Computed values

Formula, Case, Functional, Remark, Interatomic distance between bonded C and H atoms [Å], d_C-C [Å], Interatomic distance between bonded C and Si atoms [Å], "Height along the surface normal, measured from the adsorbate-free slab's topmost heavy atom [Å]"
non-crystalline SiO₂ carrying 4.1 Si-CH₃ terminations per nm² of surface, "C atom (in a molecule with no bond to the surface; bonded to 2 H, C and Si) of intact adsorbed Si(nPr)(OMe)3, 0.69 nm⁻² coverage", r²SCAN+rVV10, "one small patch, and a learned potential made the glass", 1.10, 1.53, 1.85, 1.8